Within transition-state theory on r2SCAN+rVV10, the reaction Si3H8(g) → SiH(SiH3)2* + H* (dissociative adsorption) at two neighbouring rebonded atoms at a step's foot (bare Si and bare Si) on clean vicinal Si(001)-2×1 with rebonded SB steps (4.73 nm² cell) (remark: this method missed its lab check on barriers; other bonds change too; the steps were kept buckled, though a level form with spins is lower in some methods) is found to have a common logarithm of the rate constant in s⁻¹ for the adsorbed reactant to cross the barrier at 1000 °C of 12.2. The reaction O-GaEt2* + NH3 → O-GaEt(NH2)* + C2H6 (co-reactant's ligand exchange; following O-H* + GaEt3 → O-GaEt2* + C2H6; the grafted Ga is bonded to one O and one OH of the surface) on OH-terminated α-cristobalite SiO2(101), 4.9 single SiOH/nm² (1.63 nm² cell) was studied in transition-state theory on ωB97M-V//r2SCAN+rVV10 (remark: r2SCAN+rVV10 missed its lab check on barriers), where its common logarithm of the rate constant in s⁻¹ for the adsorbed reactant to cross the barrier at 400 °C equals 2.5. The reaction Cl* + H* → HCl(g) (recombinative desorption) at the two atoms of one dimer (Ge-Cl and Si-H) on otherwise H-passivated Ge(001)-2×1 surface (2.56 nm² cell) was studied in transition-state theory on r2SCAN+rVV10 (remark: this method missed its lab check on barriers; the products lie above the transition state; the saddle may be that of another motion), where its decadic logarithm of the kinetic constant for passing over the barrier, k in s⁻¹, at 300 °C equals -5.9, its decadic logarithm of the kinetic constant for passing over the barrier, k in s⁻¹, at 400 °C equals -2.9 and its decadic logarithm of the kinetic constant for passing over the barrier, k in s⁻¹, at 500 °C equals -0.6.